First-principles data

At the MACE-MPA-0+D3(BJ) (machine-learned potential) level, ordered AlSb₀.₇₅As₀.₂₅ (space group No. 215) shows a bulk modulus K of 64 GPa.